DFT results

Compound  Symmetry  Functional  Bulk modulus B [GPa]
Ba5Ir4O18Sn  P1  DFT-r2SCAN  53